Simulation summary

Within r2SCAN, the (100) tetragonal V3P surface (space group P42/n, no. 86) is found to have a surface energy γ of 2.65 J m-2.

Within r2SCAN+rVV10, the (01-12) rhombohedral DySiO surface (space group R-3m, no. 166) is found to have a surface energy γ of 1.34 J m-2.